Q: What does DFT-r2SCAN give for orthorhombic CSiTi3 [Cmcm, #63]?
A: The net magnetic moment μ is 0.00 μB/atom.